| crystal | symmetry | case | method | result |
|---|---|---|---|---|
| ZnBi2MnO6 | No. 146 | neutral vacancy on the O sublattice (3-fold site), 30-atom supercell | r2SCAN+rVV10 | theoretical largest spacing between adjacent energy levels near the Fermi level 0.318 eV; theoretical gap between the highest occupied and lowest unoccupied levels 0.168 eV |
| MnNi5(100) surface | No. 65 | film thickness 5.2 Å | DFT (PBEsol) | work function 4.9 eV |